Simulation summary

r2SCAN+rVV10 run on α-cristobalite SiO2(101) with single silanols (one OH per surface Si) at 4.9 per nm², reaction O-SiHCl2* + OH → O-SiHCl(OH)* + Cl (ligand's substitution by a radical; following O-H* + SiHCl3 → O-SiHCl2* + HCl; the grafted Si is bonded to one O of the surface), 1.63 nm² cell finished: ZPE correction to the reaction energy, separated reactants → separated products = 0.13 eV
r²SCAN run on excess Ti atom in non-crystalline Si3N4, charge +1, mean over cells (remark: a learned potential made the glass; the guest binds to a flaw of the glass in some cells) finished: atoms-in-molecules charge of Ti in the pre-migration state = 1.76 e, M_tot (initial state of migration) = 1 μ_B, dNN(Ti) in the initial state of migration = 1.95 Å, glass strain energy at the initial minimum of the migration path = 5.26 eV
r²SCAN run on tungsten semicarbide (space group P-31m), scandium diffusing by the vacancy mechanism, on W's site, paired with a vacancy of W (remark: not checked against measurements; activation energies built on it missed their lab check) finished: barrier to migration parallel to the (001) plane = 3.20 eV, upper bound on the barrier to 3D long-range migration, Em = 3.28 eV, highest transition-state energy among the impurity hops, referenced to the ground-state impurity–vacancy complex = 2.33 eV
TASK run on O vacancy decorated with 2 H atoms near the (001) interface of monoclinic HfO2 on amorphous SiO2, 0.7 Å into the monoclinic HfO2 from interface 1 (remark: one site in one model; a metastable level in HSE06; the passivant doesn't stay bonded at the defect; a nearby site is lower; a lower state of another sort isn't counted; its depth differs with its charge; the same calculation in HSE06 missed its lab check) finished: +4/+3 transition energy with respect to the valence-band top of monoclinic HfO2 = 2.90 eV
r2SCAN molecular dynamics run on clean Si0.5Ge0.5(100) with the p(2×2) buckled-dimer reconstruction, one impact of a neutral 50 eV Ar atom, incident at 55° from the normal, on a line that passes 0.66 Å from Si 3.0 Å below the top and 1.91 Å from Si 1.8 Å below the top, slab at 0 K, depths below the host's highest atom, negative above it (remark: one trajectory, not a mean) finished: instantaneous separation r between the projectile and its nearest neighbour at 26.1 fs = 2.38 Å, instantaneous separation r between the projectile and its nearest neighbour at 30.3 fs = 2.52 Å, instantaneous separation r between the projectile and its nearest neighbour at 48.3 fs = 1.55 Å, instantaneous separation r between the projectile and its nearest neighbour at 66.1 fs = 2.40 Å, instantaneous separation r between the projectile and its nearest neighbour at 116.9 fs = 2.67 Å, instantaneous separation r between the projectile and its nearest neighbour at 176.5 fs = 3.96 Å
RPBE//rev-vdW-DF2 run on surface reaction MoOCl4(ad) → MoCl4(ad) + O(ad) on the Si termination of tetragonal MoSi2(112) in the presence of preadsorbed Si (16.9 atoms per nm²), 1.24 nm² cell (remark: the layer has a lower arrangement that the search missed; the surface itself rearranges; counts from the reactant's rearranged layer; only an estimate, as no saddle converged) finished: apparent activation energy relative to the gas-phase reactant = -0.90 eV
r²SCAN run on zinc at the coincidence-lattice interface of molybdenum (110) with the oxygen-terminated (0001) face of α-quartz SiO2, one solute atom per 1.19 nm², matched at 17:6 surface cells, rotated by 4.7°, SiO2 strained by -0.9% and -4.3% (remark: this method missed its lab check; an idealized interface, with no sites tried inside the SiO2; the partner has distorted; the conductor would break within itself first; the fracture surfaces are metastable; the bare oxygen-rich face may have a lower form) finished: Rice-Wang ΔW_sep per solute, solute retained on the cleaved Mo surface (< 0 embrittling) = -1.57 eV, areal change in interface separation energy caused by the solute, solute left on the Mo surface = -0.21 J m-2
r2SCAN + harmonic transition-state theory run on Si dangling bond back-bonded to three Si atoms near the HfO2/Si(001) interface, 0.6 Å into the Si from interface 1, the upper (001) face of Si against HfO2, total charge 0, reaction: Si• + NH3 → Si-NH2 + H (remark: one path at one site in one model; the bonds that change differ from those named; the released atom ends up bonded, not free; the products have a lower arrangement; only H's modes are counted; no tunnelling; not checked against measurements) finished: KIE (kH/kD) of the reverse reaction at 125 °C = 2.9, KIE (kH/kD) of the reverse reaction at 400 °C = 1.9
harmonic transition-state theory on r2SCAN+rVV10//rev-vdW-DF2 run on elementary step *HCOOH → *HCOO + *H on Ir(111) in the presence of 1.9 adsorbed MeCp per nm², 1.61 nm² cell (remark: the same calculation in rev-vdW-DF2 missed its lab check on clean surfaces' barriers; any barrier to entering the layer is left out) finished: decadic logarithm of the reactive sticking coefficient at 300 °C in the absence of blocking by the layer = 0.0
r²SCAN run on Ti2AlC (space group P63/mmc), W migration by the interstitial mechanism (remark: not checked against measurements; a lower, disordered structure isn't counted) finished: E_int − E_min, with E_int for the true interstitial and E_min for the lowest-energy form, on a host site = 0.01 eV
B3LYP-D4/C-PCM with no outer waters run on aqueous species WOF5(OH)³⁻, pentagonal bipyramidal, doublet finished: highest vibrational wavenumber in the harmonic approximation = 3762 cm^-1
PBEsol on HSE06 geometries run on a-Al2O3/a-InGaZn4O7 stack, interstitial O (charge -2; 0.6 Å into the amorphous Al2O3 from the interface; nearest its centre are O at 0.0 Å, Al at 1.8 Å and Al at 1.9 Å) in a stack (remark: atoms' shifts narrowly missed their lab check; one small model of the interface; includes a wider rearrangement of the stack) finished: initial-state In 3d binding energy shift due to the defect, for a single atom 2.9 Å from the defect centre = -0.57 eV, initial-state O 1s core-level shift (CLS) in binding energy due to the defect for a single atom at 3.0 Å from its centre (lower in value of 2 inequivalent sites there) = -0.86 eV, defect-induced initial-state O 1s binding-energy shift for one atom 3.0 Å from the defect center (higher-valued of 2 site types at that distance) = -0.54 eV, initial-state Zn 2p binding energy shift due to the defect, for a single atom 3.1 Å from the defect centre = -0.41 eV
LAK on r2SCAN geometries run on amorphous In-Zn oxide (In:Zn = 1:5), O atom (bonded to 1 In and 3 Zn; 3.73 Å from the defect) at interstitial H (charge +1; as a hydroxyl; nearest metals Zn at 2.3 Å, Zn at 2.4 Å, Zn at 2.5 Å, Zn at 2.5 Å and Zn at 2.8 Å) (remark: such values missed their lab check; a learned potential made the glass) finished: ¹⁷O quadrupole coupling constant (C_Q) = 2.36 MHz
ωB97X-D3(BJ) run on reaction TaBr5(g) + Si2Cl6(g) → Ta(SiCl3)Br4(g) + SiBrCl3(g) finished: newly formed Si–Br bond distance in product 2 = 2.18 Å, second-product Mayer bond order for the newly created Si–Br bond = 1.25, q_Hirshfeld(Si) in product 2 = 0.32 e
LAK on r2SCAN geometries run on amorphous Ga-Zn oxide (Ga:Zn = 5:1), O atom (bonded to 3 Ga; 3.07 Å from the defect) at interstitial H (charge +1; as a hydroxyl; nearest metals Ga at 2.4 Å, Ga at 2.4 Å, Ga at 2.6 Å, Zn at 2.7 Å and Zn at 3.1 Å) (remark: such values missed their lab check; a learned potential made the glass) finished: ¹⁷O quadrupole coupling constant (C_Q) = 5.37 MHz
r2SCAN+rVV10 run on Ge-substituted Pbca Hf0.75Zr0.25O2 (antipolar orthorhombic), Ge/(all cations) = 6.25%, stress-free, one quasi-random Hf23Zr7Ge2O64 cell (remark: not checked against measurements) finished: theoretical energy band gap (counting any defect levels) = 4.05 eV
ωB97X-D3(BJ) run on gas-phase protolysis Cu(iPr-amd) + HCOOH → Cu(HCOO) + HiPr-amd, HiPr-amd: N,N'-diisopropylacetamidine, iPr-amd: N,N'-diisopropylacetamidinate finished: reaction entropy ΔSr (298 K, 1 bar) = 9.9 J/(mol K)
rev-vdW-DF2 run on Ti(CH3)Cp2 adsorbed on Si/Ti-terminated Ti5Si3(0001) (remark: this method missed its lab check; the program warned about an electronic state; an adsorbate's ring lies on the surface, and has nearly left its metal; some starts fell apart, so it may be short-lived) finished: formation energy referenced to solid Ti and gas-phase CH4 and H2 = 7.25 eV
PBEsol on HSE06 geometries run on bixbyite In2O3 (space group Ia-3), vanadium (V, which isn't a vacancy) on In's site, charge +1, spin 1/2, on the In site with 6 O at a mean 2.19 Å, about C2 symmetry, nucleus: In with 6 O at 2.13 to 2.26 Å, 3.35 Å from the atom with the most spin, mean of 2 alike finished: ∫(ρ↑ − ρ↓) dV over the atom's Voronoi cell = 0.010 electrons
rev-vdW-DF2 run on an adatom of Zn on free-standing monolayer 2H-MoS2 (remark: not checked against measurements) finished: binding energy of the free neutral atom to the sheet (positive if bound) = 0.16 eV
GGA-PBEsol run on silicon carbide (space group P63mc), wurtzite structure, in shear on (0001) along [1-100], other stresses relaxed finished: shear stress (true) at 1.4% applied shear strain = 2.10 GPa, shear stress (true) at 3.5% applied shear strain = 5.22 GPa, shear stress (true) at 7% applied shear strain = 10.3 GPa, shear stress (true) at 10.5% applied shear strain = 15.0 GPa, shear stress (true) at 14% applied shear strain = 19.4 GPa, shear stress (true) at 17.5% applied shear strain = 23.2 GPa
HSE run on beta-Ga2O3 (space group C2/m), N on O's site next to Sn on Ga's site, charge +1, spin 1/2, on the Ga site with 6 O at a mean 2.00 Å and the O site with 3 Ga at a mean 1.87 Å, about Cs symmetry, nucleus: N with 2 Ga at 1.89 Å and 1 Sn at 2.05 Å, part of the defect and with the most spin finished: a_iso(¹⁴N) = 34.3 MHz, dipolar hyperfine coupling T of ¹⁴N (A∥ = A_iso + 2T) = 41.2 MHz, e²Qq/h (¹⁴N) = 4.12 MHz, asymmetry of the EFG tensor = 0.23, ∫(ρ↑ − ρ↓) dV over the atom's Voronoi cell = 0.878 electrons, s contribution to the site's PAW-sphere spin magnetisation = 0.023 electrons
DFT-LDA run on Sr-doped polar orthorhombic Hf0.5Zr0.5O2 (Pca2₁) with Sr on 3.12% of cation sites and charge-compensating vacancies on 1.56% of O sites, (001) film at 0% biaxial strain, one quasi-random Zr16Hf15SrO63 cell, uniform polarization reversal through the tetragonal structure (remark: the same calculation in r2SCAN+rVV10 missed its lab check; real films switch at far lower fields) finished: intrinsic coercive field for forward switching, from the steepest slope of the energy path = 10.9 MV/cm, homogeneous-switching coercive field from the path's steepest slope, backward = 7.7 MV/cm
r2SCAN+rVV10//rev-vdW-DF2 run on reaction IrCl(CO)3* → Ir(CO)3* + Cl* on Si-terminated IrSi(011) (axes b < a < c) precovered with 3.8 N(CH3)2 per nm², 1.57 nm² cell (remark: the same calculation in rev-vdW-DF2 missed its lab check on clean surfaces' barriers; any barrier to entering the layer is left out) finished: apparent activation energy relative to the gas-phase reactant = -2.84 eV
r2SCAN on r2SCAN+rVV10 geometries run on GaN(0001), with OH on three in four of the top Ga atoms and H2O on the rest, reacted hexafluoroacetylacetone (enol) (split into C5HF6O2 (with no bond to the surface) and H (on O)), coverage 0.95 per nm² (remark: the slab has an unscreened polarization field; the surface is metastable, as it has a lower form; other products may be lower) finished: E_vac(with adsorbate) − E_vac(without adsorbate) = 0.54 eV
harmonic transition-state theory on optB88-vdW//rev-vdW-DF2 run on NiCl* + H* → Ni* + HCl* on an Al-terminated NiAl(100) slab (remark: the same calculation in rev-vdW-DF2 missed its lab check on barriers; freeing the products takes more than this barrier; the path's real top is probably higher; only an estimate, as no saddle converged; a reactant or product has no intact minimum) finished: log10 of the site-normalized forward rate constant in s⁻¹ at unit coverages, 200 °C = -11.0, log10 of the site-normalized forward rate constant in s⁻¹ at unit coverages, 300 °C = -6.6, log10 of the site-normalized forward rate constant in s⁻¹ at unit coverages, 400 °C = -3.6
LAK ΔSCF on r2SCAN geometries run on a-In-Zn-O (cation ratio In:Zn = 1:2), nearest metal to an H on metal at an O vacancy holding two H (charge +2) (remark: not checked against measurements; a learned potential made the glass; without the cell's charged background, about 0.2 eV higher per unit of positive charge) finished: mean Zn 2p core-level binding-energy shift over 6 Zn sites (relative to the Zn mean in the defect-free film) = 0.44 eV, minimum Zn 2p core-level binding-energy shift over 6 Zn sites (relative to the Zn mean in the defect-free film) = 0.32 eV, maximum ΔEB(Zn 2p) over 6 Zn-occupied sites, referenced to the mean for Zn in the defect-free film = 0.64 eV
r²SCAN run on Si→Al substitution at the coincident-site-lattice interface of C54 TiSi2(001) and body-centered cubic Ta(110), one solute atom per 1.18 nm², matched at 6:15 surface cells, rotated by 10.7°, Ta strained by 1.6% and 0.2%, with a the shortest axis and c the longest (remark: this method missed its lab check; an idealized interface, with no sites tried inside the Ta; the conductor would break within itself first) finished: Rice-Wang strengthening energy per solute atom (positive = strengthening, negative = embrittling), solute remaining on the TiSi2 surface = -0.01 eV, areal change in work of separation caused by the solute (negative if embrittling), solute on the TiSi2 fracture surface = 0.00 J m-2
HSE06 on r2SCAN geometries run on a-Ga-Zn-O (cation ratio Ga:Zn = 1:5), O atom (bonded to 1 Ga and 3 Zn; 3.95 Å from the defect) at an O vacancy holding one H (charge +1; as H on metal; the missing O was bonded to 1 Ga and 3 Zn; nearest metals Ga at 1.8 Å, Zn at 2.1 Å, Zn at 2.6 Å, Zn at 2.8 Å and Ga at 3.2 Å) (remark: such values missed their lab check; a learned potential made the glass) finished: ¹⁷O quadrupole coupling constant (C_Q) = -2.54 MHz
HSE run on near-interfacial V_O defect with one H atom added, a-La2O3 on a-SiO2, 1.6 Å into the amorphous SiO2 from interface 1 (remark: one site in one model; the defect moves or rebonds away from this site; the passivant doesn't stay bonded at the defect; an unsure charge correction; its depth differs with its charge; not checked against measurements) finished: E_bind of H (isolated-atom reference, positive = stable against loss of the atom), EF at the amorphous La2O3 VBM = 5.90 eV, E_bind of H (isolated-atom reference, positive = stable against loss of the atom), EF at mid-gap of amorphous La2O3 = 3.54 eV
binary-encounter-Bethe (BEB) theory on Hartree-Fock orbitals with an ωB97M-V threshold run on gaseous W(C6H6)(CO)3, name: (benzene)tricarbonyltungsten (remark: not checked against measurements) finished: total electron impact ionisation cross-section at 8 eV = 0.402 Å²
HSE run on near-interface V_Ga at SiO2/GaN(1-100), 4.3 Å into the GaN from interface 2, at a site bonded to 4 N (remark: one site in one model; this method missed its lab check) finished: isotropic hyperfine coupling constant A_iso of the 14N nucleus with the most spin density, charge state -2 = 38.3 MHz